BrCu2S(110) surface (I-42d) / r2SCAN+rVV10 / electron work function 5.70 eV